cubic Zr4C3O (Pm-3m) by DFT-r2SCAN (remark: doubtful: the cell and its end members may not have kept one structure) -> ΔE_mix vs. Fm-3m ZrC and Fm-3m ZrO -129.4 meV per atom